scission of the Hf–O linkage in Hf(OH)3–OAl(OH)2(H2O) (cluster representing doped or mixed HfO2) by the HF2⁻ anion in water, 3 additional explicit H₂O, etchant at 1 mol L⁻¹, path starting with binding of the new group at the metal center / ωB97M-V/SMD//B3LYP-D4 (remark: this method missed its lab check; the change with temperature is unreliable; the metal has fewer neighbors than in many solids, so may react far more easily than its film; the metal may hold too few waters; ωB97M-V's barriers on metals are below measured ones; forms with a further bridge, which can be much lower, were left out) / Gibbs energy of activation at 80 °C taken as the largest increase from the reactants or any preceding minimum: 41.5 kJ/mol / lg(k/s⁻¹) per bond from Eyring theory at 80 °C and c(etchant) = 1 mol/L: 6.7
amorphous indium zinc oxide with an atomic In:Zn ratio of 2:1, In atom (neighbours O at 2.08, 2.14, 2.14, 2.19, 2.26 and 2.33 Å; nearest metal Zn at 3.04 Å; 3.87 Å from the defect) at an O vacancy with one H 3.1 Å away (charge 0; as H on metal; the missing O was bonded to 3 In and 1 Zn; the metals nearest to the vacant site are In at 1.8 Å, In at 2.2 Å, In at 2.2 Å, In at 3.4 Å and In at 3.5 Å) / DFT-r2SCAN (remark: a learned potential made the glass; the structure isn't a minimum in HSE06; this form is never the stable one in HSE06) / s-projected atomic spin population (PAW sphere): -0.001 electrons / on-site p spin magnetisation within the PAW radius: -0.001 electrons / d component of the site-projected spin magnetisation (PAW sphere): 0.000 electrons
amorphous HfO2 film on amorphous InGa3Zn2O8, added F atom (bonded to 1 Hf at 1.99 Å; 1.1 Å into the amorphous InGa3Zn2O8 from the interface) at an O vacancy with added F (charge +1; 1.1 Å into the amorphous InGa3Zn2O8 from the interface) in a stack / PBEsol ΔSCF on HSE06 geometries (remark: atoms' shifts narrowly missed their lab check; one small model of the interface; includes a wider rearrangement of the stack) / XPS binding energy of F 1s from the valence-band edge of amorphous InGa3Zn2O8, with single-line calibration to experiment: 682.56 eV
monoclinic HfO2 (P2_1/c, #14), scandium atom occupying a hafnium lattice site paired with a tantalum atom occupying a hafnium lattice site, charge -1, spin 1/2, about C1 symmetry, nucleus: O with 1 Hf at 2.01 Å, 1 Ta at 2.02 Å and 1 Sc at 2.15 Å, 2.02 Å from the atom with the most spin / PBEsol on HSE06 geometries / ¹⁷O A_iso: 4.83 MHz / anisotropic ¹⁷O hyperfine coupling constant b (A∥ = a + 2b): -2.92 MHz / eQV_zz/h at the ¹⁷O nucleus: -1.34 MHz / Voronoi spin population of the atom: 0.038 electrons
quartz (SiO2) (P3_221, #154), mercury atom occupying a silicon lattice site, charge -1, spin 1/2, about C2 symmetry, nucleus: Si with 4 O at 1.60 to 1.62 Å, 6.23 Å from the atom with the most spin, mean of 2 alike / r2SCAN on HSE06 geometries (remark: the isotropic part lacks core polarization) / isotropic part of the ²⁹Si hyperfine tensor: -2.07 MHz / anisotropic HF interaction constant b for ²⁹Si (defined by A∥ = a + 2b): -0.32 MHz
bare W(110), C atom (bonded to 2 H and 2 C; C-C 1.52 Å) of intact adsorbed BuNH2, coverage 0.88 per nm² / r2SCAN ΔSCF on r2SCAN+rVV10 geometries (remark: its lab check passed, but had no case like this) / C 1s core-level binding energy (CLBE, Fermi-level reference, aligned to one measured peak): 285.04 eV
uncovered (111) face of aluminum, surface Al atom (bonded to 9 Al, and to Cl of the adsorbate; 0.1 Å above the adsorbate-free surface's top heavy atom) beside reacted Si2Cl6 (split into Cl5Si2 (on Al) and Cl (on Al)), at a coverage of 0.91/nm² / PBEsol ΔSCF on r2SCAN+rVV10 geometries (remark: its lab check passed, but had no case like this; other products may be lower) / Al 2p3/2 core-level binding energy (CLBE, Fermi-level reference, aligned to one measured peak): 72.99 eV / ΔEB(Al 2p3/2) relative to the substrate line: 0.35 eV
zinc-blende GaAs, nitrogen atom occupying an arsenic lattice site paired with a tin atom occupying a gallium lattice site, ground-state configuration in each charge state / DFT-HSE06 / ΔE_form at ε_vol = -1.5% (hydrostatic), q = -1, EF at VBM: -75 meV / ΔE_form at ε_vol = +1.5% (hydrostatic), q = -1, EF at VBM: 67 meV / formation energy shift for q = -1 at EF = EV under -2% in-plane biaxial strain on (001), energetically preferred orientation: -242 meV / formation energy shift for q = -1 at EF = EV under +2% in-plane biaxial strain on (001), energetically preferred orientation: -68 meV / formation enthalpy change of the defect in charge state -1 with uniaxial loading along [110] to -1% strain, preferred orientation, Fermi energy at the valence-band edge: -145 meV / formation enthalpy change of the defect in charge state -1 with uniaxial loading along [110] to +1% strain, preferred orientation, Fermi energy at the valence-band edge: -72 meV
W_Ti defect 1.0 Å beneath the Si-terminated (111) surface of C54-TiSi2, shortest axis a, longest axis c / rev-vdW-DF2 (remark: the clean surface is partly reconstructed) / r(W–nearest Ti): 3.13 Å
H-covered InN(0001)-2×2 with N adatoms, reaction GeH4(g) + H* → GeH3* + H2(g) (exchange with a surface group; the molecule's H atom bonds to the surface group's H atom, and the rest of the molecule stays on the surface) at a surface N adatom, 1.30 nm² cell / transition-state theory on HSE06-D3(BJ)//r2SCAN+rVV10 (remark: not checked against measurements) / log10(rate/s⁻¹) per free site from the gas at 1 Torr, 400 °C: -5.8 / log10(rate/s⁻¹) per free site from the gas at 1 Torr, 550 °C: -4.2 / log10(rate/s⁻¹) per free site from the gas at 1 Torr, 700 °C: -3.0
a-In–Ga–Zn–O with cation ratio In:Ga:Zn = 4:1:1, O atom (bonded to 3 In and 1 Ga; 3.29 Å from the defect) at interstitial H (charge +1; as a hydroxyl; nearest metals Ga at 2.6 Å, In at 2.6 Å, In at 2.8 Å, In at 3.0 Å and In at 3.3 Å) / LAK on r2SCAN geometries (remark: such values missed their lab check; a learned potential made the glass; the structure isn't a minimum in HSE06; includes a lasting rearrangement of the glass) / ¹⁷O QCC (C_Q): -2.37 MHz
gas-phase protolysis Sc(MeCp)3 + CH3OH → Sc(CH3O)(MeCp)2 + MeCpH, MeCpH: 1-methylcyclopentadiene / ωB97X-D3(BJ) / d(Sc-C) for the reacting bond of reactant 1: 2.50 Å / first-reactant Mayer bond order for the Sc–C bond that undergoes reaction: 1.63 / q_Hirshfeld(Sc) in the first reactant: 0.42 e / H–O bond length (reacting bond, second reactant): 0.96 Å / second-reactant Mayer bond order for the H–O bond that undergoes reaction: 0.98
gas-phase abstraction Si(CH3)3(N(CH3)2) + CF3 → Si(CH2)(CH3)2(N(CH3)2) + CHF3 / ωB97X-D3(BJ) / ΔS of reaction at 1 bar and 298 K: 2.6 J/(mol K) / vibrational zero-point term in ΔrH: -1.0 kJ/mol
diamond (C), substitutional aluminum impurity paired with hydrogen at an interstitial site, net magnetization 1 μB (q = -1), 0 μB (q = -2) / DD-r2SCAN (remark: the pair isn't bound at some charges; such values missed their lab check) / E(q = -1, Req of q = -2) − E(q = -1, Req of q = -1): 0.20 eV / dimensionless Huang–Rhys coupling constant S for the defect relaxing in charge state -1 from its charge -2 geometry: 2.5 / 1D effective phonon energy ħΩ, charge -1, -1/-2 CCD: 82 meV / E(q = -2, Req of q = -1) − E(q = -2, Req of q = -2): 0.24 eV / dimensionless Huang–Rhys coupling constant S for the defect relaxing in charge state -2 from its charge -1 geometry: 2.9 / 1D effective phonon energy ħΩ, charge -2, -1/-2 CCD: 84 meV
amorphous indium gallium oxide with an atomic In:Ga ratio of 3:1, Ga atom (bonded to 4 O; 3.25 Å from the defect) at interstitial H (charge -1; as H on metal; nearest metals Ga at 1.7 Å, In at 2.3 Å, Ga at 2.9 Å, Ga at 3.2 Å and In at 3.3 Å) / HSE06 on r2SCAN geometries (remark: such values missed their lab check; a learned potential made the glass; usually not the lowest form at this charge; the sign means little, as η is near 1) / C_Q (e²qQ/h) of ⁷¹Ga: -21.2 MHz
InP(110), clean surface, band of the Hf-Cl stretch of Cl bonded to Hf (one mode per cell) at the reacting site after the step HfCl4 → HfCl3* + Cl*, 1.5 nm² supercell / rev-vdW-DF2 (remark: the product may have lower forms) / harm. freq.: 397 cm^-1
phosphosilicate glass (P/Si molar ratio 0.125, simulated as Si32P4O74), reaction P-O + HBr → P-Br + H-O of one molecule with one P-O bond, for one 1.56 Å bond taken as typical, with O (linking 1 P and 1 Si at 127°) displaced from the attacked P (4-fold coordinated by O) / r2SCAN+rVV10 (remark: not checked against measurements; the glass is a bond-switching model) / insertion energy of the intact molecule from the gas phase to a site beside the bond in the empty glass: -0.22 eV
Ge(110), with one H on each top Ge atom, etch step (*Ge)(*GeH)2Ge• + C2F6(g) → (*Ge)(*GeH)2GeF + CF3(CF2)(g) (the dangling bond taking F from C2F6), 1.36 nm² cell / RPBE//r2SCAN+rVV10 (remark: r2SCAN+rVV10 missed its lab check on barriers; semilocal DFT tends to lower or remove radicals' barriers) / activation energy from the adsorbed state: 1.19 eV / transition-state energy minus the sum of the isolated reactant energies: 1.29 eV / reverse barrier from the adsorbed products: 0.75 eV / effective activation energy Ea,eff (largest rise from any state to any subsequent state, desorption included): 1.29 eV
beta-Si3N4 (P6_3/m, #176), cadmium atom occupying a silicon lattice site, charge state -2, free-carrier scattering neglected, defect concentration 1 × 10²⁰ cm⁻³, directionally averaged / PBEsol (partly with r2SCAN force constants) + T-matrix and Boltzmann transport (remark: the same calculation in r2SCAN missed its lab check on dopants that give free carriers; the defect's scattering is probably a little low; this method makes the pure crystal's conductivity far too high) / κL (300 K, defect IFC perturbation only): 61.6 W/mK
hydroxylated α-Al2O3(0001), with 15.3 bridging OH per nm², C atom (in a molecule with no bond to the surface; bonded to O and 2 C; one of 2 alike) of intact adsorbed 2,2,6,6-tetramethyl-3,5-heptanedione (enol), coverage 0.73 per nm² / r2SCAN ΔSCF on r2SCAN+rVV10 geometries (remark: not checked against measurements; less sure, as electrons probably drifted into a level that the hole pulls down) / core-level C 1s binding-energy shift (relative to C bonded to O and 2 C in gaseous Hthd, a mean over 2 such atoms): -0.35 eV / final-state (screening) part of the C 1s shift (relative to C bonded to O and 2 C in gaseous Hthd, a mean over 2 such atoms): -0.69 eV
V2N (P-31m), K migration by the vacancy mechanism, on V's site, paired with a vacancy of V, rich limits set by the pure elements or spontaneous vacancies, ignoring other compounds / PBEsol on r2SCAN geometries (remark: the same calculation in r2SCAN missed its lab check; diffusion in real samples may be far faster) / activation energy for diffusion including vacancy formation in the vanadium-rich limit: 4.84 eV / activation energy for diffusion including vacancy formation in the nitrogen-rich limit: 3.15 eV
a-InGaZnO4 with OH coverage of 6.9 nm⁻², Zn atom (bonded to 2 C, and to O of the surface) of intact adsorbed ZnEt2, at a coverage of 0.43/nm² / HSE06 ΔSCF on r2SCAN+rVV10 geometries (remark: not checked against measurements; one small patch, and a learned potential made the glass; the surface is metastable, as it has a lower form) / Zn 2p3/2 binding-energy shift from the gas-phase ZnEt2 reference (Zn bonded to 2 C): -1.94 eV
amorphous HfO2 film on a monolayer of WSe2, Hf atom (bonded to 4 O at 1.94 to 2.01 Å and 1 Se at 3.15 Å; 4.6 Å from the defect's centre; 1.4 Å into the amorphous HfO2 from the interface) at an O vacancy with added H (charge +3; 0.9 Å into the amorphous HfO2 from the interface) in a stack / r2SCAN ΔSCF on HSE06+D3(BJ) geometries (remark: atoms' shifts narrowly missed their lab check; one small model of the interface; includes a wider rearrangement of the stack; an unsure alignment; atoms move off their sites; the passivant doesn't stay bonded at the defect; the frozen core made Hf's shifts 21% too large in test molecules) / change in the same atom's Hf 4f binding energy on introducing the defect: 0.27 eV
hydroxylated monoclinic ZrO2(001), with 7.5 bridging OH per nm², after adsorbing 7.5 HCl per nm², 1.07 nm² cell / r2SCAN+rVV10 (remark: a rebuilt layer, which a real surface needn't reach; from a provisional projection) / initial-state average ICOHP of the back bonds to O left unbroken, for surface Zr that gains 1 added Cl neighbors: -4.32 eV / post-modification mean ICOHP of surviving back bonds to O at surface Zr bonded to 1 added Cl: -4.16 eV
amorphous Ga-Zn oxide (Ga:Zn = 1:2), O atom (neighbours Ga at 1.86 Å (which has 5 O), Zn at 1.97 Å (4 O), Zn at 1.99 Å (4 O), Zn at 2.28 Å (3 O); 2.77 Å from the defect) at interstitial H (charge -1; as H on metal; nearest metals Zn at 1.6 Å, Ga at 2.9 Å, Zn at 3.0 Å, Zn at 3.2 Å and Ga at 3.4 Å) / HSE06 on r2SCAN geometries (remark: such values missed their lab check; a learned potential made the glass; usually not the lowest form at this charge) / ¹⁷O QCC (C_Q): -3.91 MHz / electric-field-gradient (EFG) asymmetry η: 0.10
cubic In2O3, technetium atom occupying an indium lattice site, charge +1, spin 3/2, on the In site with 6 O at a mean 2.18 Å, about S6 symmetry, nucleus: O with 4 In at 2.12 to 2.23 Å, 4.08 Å from the atom with the most spin, mean of 6 alike / r2SCAN on HSE06 geometries / eQV_zz/h at the ¹⁷O nucleus: -1.15 MHz / Voronoi spin population of the atom: 0.011 electrons
A-type La2O3, iridium atom occupying a lanthanum lattice site / DFT-r2SCAN (remark: the spin is unsure) / on-site magnetic moment of Ir in the 0 charge state, integrated over the PAW sphere: 1.33 μB / on-site magnetic moment of Ir in the -1 charge state, integrated over the PAW sphere: 0.74 μB
anatase TiO2 with 4 Zn for Ti and 8 Sb for Ti in 12 formula units, lowest arrangement found, stress-free, space group Cm, the ideal anatase cell's axes a ≤ b / DFT (LDA) (remark: the same calculation in r2SCAN+rVV10 missed its lab check; the gap is narrow, which makes responses unsure) / fraction of the a-axis ionic permittivity due to the soft mode: 0.29 / fraction of the b-axis ionic permittivity due to the soft mode: 0.21 / ratio of the soft-mode dielectric strength to the ionic permittivity along c: 0.19
near-interface Si dangling bond with three Si back-bonds at HfO2/Si(001), 0.7 Å into the Si from interface 2, the lower (001) face of Si against HfO2, total charge 0, reaction: Si• + H2O → Si-OH + H / RPBE (remark: one path at one site in one model; the bonds that change differ from those named; the released atom ends up bonded, not free; only one step of a longer route, starting from an intermediate; not checked against measurements) / reverse activation energy: 1.62 eV
Ag (Fm-3m, #225), chlorine hopping between interstitial positions, Cl2 pressure of 1 bar, dilute limit assumed, compound phases excluded / PBEsol + harmonic transition-state theory on rescaled r2SCAN geometries and vibrations (remark: not checked against measurements) / log10 permeability in atoms/(m·s) at 100 °C: -18.3 / log10 permeability in atoms/(m·s) at 400 °C: -2.1 / log10 permeability in atoms/(m·s) at 800 °C: 5.4
F/Si(110) at a coverage of one F on every top-layer Si atom, etch step (*Si)(*SiF)2SiF + Cl2(g) → (*Si)(*SiF)SiClF + *SiClF (Cl2 breaking the Si-Si chain bond), 1.25 nm² supercell / r2SCAN+rVV10 (remark: not checked against measurements; other bonds change too) / net energy change from non-interacting reactants to product at the preferred site among those tested: -2.24 eV
zircon-type HfSiO4, antisite silicon on the hafnium sublattice paired with an yttrium atom occupying a hafnium lattice site, charge -2, spin 1/2, about C1 symmetry, nucleus: O with 1 Si at 1.60 Å and 1 Hf at 2.13 Å, 2.48 Å from the atom with the most spin / DFT-HSE06 / spin-up minus spin-down p occupation in the atom's PAW sphere: 0.031 electrons